First-principles data

C5H8N4O4 (space group #9)
functional: r2SCAN+D3(BJ)
distance from nitrogen to the closest atom in its first coordination shell: 1.009 Å
distance from N to its farthest first-shell neighbor: 1.046 Å